Calculated properties

Cs₄As₂O₅ (Cm) / r2SCAN+rVV10 shifted to the HSE06 gap / principal refractive index at 589 nm (33° from a) 1.79 / index of refraction along b at a wavelength of 589 nm 1.83 / index of refraction at 589 nm for light polarized 44° from the c-axis 1.88